Computed values

PBEsol run on wurtzite magnesium telluride, Sb dopant on a Te site (Sb_Te), 1 in 18 finished: a = 4.548 Å, lattice parameter c = 7.475 Å, avg. dopant–NN distance (4 neighbors) = 2.806 Å, change in cell volume per atom = 0.201 %
rVV10 run on copper [Fm-3m, cubic], (001) slab, 21.7 Å film finished: computed Eg = 0.00 eV [measured: bulk Cu (Fm-3m): band gap 0 eV (a metal, no gap)]
r2SCAN run on ordered Ba₀.₅Sr₀.₅TiO₃ [Pm, monoclinic], neutral missing Ti atom (V_Ti), 30-atom cell, from the pure elements (remark: doubtful: it includes the strain energy of another functional's geometry) finished: defect formation energy = 16.05 eV
WC run on hcp Al [P63/mmc], (10-10) surface, 12.3 Å film (remark: doubtful: it includes the strain energy of another functional's geometry) finished: surface energy per unit area = 0.94 J m⁻² [measured: Al (fcc, Fm-3m): mean surface energy 1.14 J/m²]
PBE+D3(BJ) run on ZnGeBr₆ [R3, rhombohedral], two-dimensional structure, 3 layers (remark: doubtful) finished: VBM depth below vacuum = 6.90 eV
PBE run on InAl2NP2 [P3m1], (11-20) surface, 3.7 Å film finished: electron affinity (EA) = 3.65 eV
r2SCAN run on body-centered tetragonal indium, (100) slab, 11.5 Å film finished: average distance from each atom to its closest neighbor = 3.236 Å, separation of the film's two opposite outermost atomic planes = 9.500 Å, min. internuclear distance = 3.220 Å
PBEsol run on Pt5Rh3 [I4/mmm] finished: isotropic shear modulus μ (Hill approximation) = 110.3 GPa, Young's modulus E in the Hill approximation = 293.9 GPa, maximum phonon frequency at Γ (simulation cell) = 224.9 cm^-1, Hill-averaged Poisson ratio = 0.332, aggregate compressional wave velocity VP = 4.877 km s⁻¹, shear sound speed (polycrystalline) = 2.446 km s⁻¹
rev-vdW-DF2 run on WSeS [Cm] finished: V/N = 19.6 Å³ per atom
Stillinger-Weber (force field) run on ordered Cd₀.₆Zn₀.₄S₀.₆Se₀.₄ [R3m, rhombohedral] finished: C44 = 34.90 GPa, Hill-averaged Poisson ratio = 0.264, aggregate compressional wave velocity VP = 4.837 km s⁻¹, shear sound speed (polycrystalline) = 2.741 km s⁻¹, elastic-constant Debye temperature TD = 314.9 K
LDA run on CdMnTe2 [P-3m1] finished: average DOS within approximately ±0.2 eV of the Fermi level = 0.684 states/eV per atom, mean Fermi speed = 3.720 10⁵ m/s, spin polarization near the Fermi level = -10.27 %, largest single-site spin moment (m_max) = 3.798 μB
rVV10 run on molysite (FeCl3) [R-3], sheet, 2 layers (remark: not the ground state) finished: average distance from each atom to its closest neighbor = 2.409 Å, separation of the outermost nuclei along the surface normal = 8.536 Å, mean spacing of neighbouring layers = 5.763 Å
PBE run on cobalt(II) chloride [I-42d, tetragonal], Ga dopant on a Co site (Ga_Co), 1 in 10 finished: a = 5.825 Å, lattice parameter c = 9.933 Å, avg. dopant–NN distance (4 neighbors) = 2.244 Å, change in cell volume per atom = 1.025 %
PBE+D3(BJ) run on TaMoS2Te2 [Cm], sheet, 1 layer finished: energy of cleavage = 0.57 J m⁻²
PET-OMat-S (machine-learned potential) run on NbMo₃N₄ [P-6m2, hexagonal], neutral missing N atom (V_N) (next to 6 Mo), 32-atom cell, from the pure elements finished: defect formation energy = 1.29 eV
HSE06@PBE run on Ga₂AlSb₃ [Imm2, orthorhombic], (100) slab, 8.7 Å film finished: electron affinity (EA) = 3.69 eV
PBEsol run on ordered Mg₀.₂₅Cd₀.₂₅Zn₀.₅S [R3m, rhombohedral] finished: wavenumber of the lowest-lying optical phonon at the Brillouin zone centre (negative if imaginary) = 41.24 cm^-1
r2SCAN run on Cu₂ScGaO₄ [P-3m1, trigonal], neutral interstitial Ga (Gaᵢ), 32-atom cell (remark: doubtful) finished: net spin magnetisation per cell = 0.125 μB, largest single-site spin moment (m_max) = 0.037 μB
PBEsol run on HfW₂GeO₈ [Immm, orthorhombic] finished: average DOS within approximately ±0.4 eV of the Fermi level = 0.300 states/eV per atom
LDA run on TiMo [Cmmm, orthorhombic], (010) slab, 9.3 Å film finished: average DOS within approximately ±0.2 eV of the Fermi level = 1.067 states/eV per atom
PBE run on aluminum phosphide, slab model of the (110) surface, about 8 Å thick, with As for the outermost P finished: electron affinity (EA) = 4.24 eV
PET-OMAD-S (machine-learned potential) run on Ta₂WMo₂ [Fmmm, orthorhombic] finished: V/N = 16.3 Å³ per atom
PBE run on Hf2CN [Pmmn] finished: average DOS within approximately ±0.2 eV of the Fermi level = 0.191 states/eV per atom
PBEsol run on YSc₂InN₄ [Pmmm, orthorhombic], O dopant on a N site (O_N) (next to 2 In, 2 Sc and 2 Y), 1 in 16 finished: ΔE_sub = -2.81 eV